Computed values

## ScIrGa [Pnma], (100) surface, 6.3 Å film
optB86b-vdW results
electronic density of states near the Fermi level (within about 0.2 eV): 0.642 states/eV per atom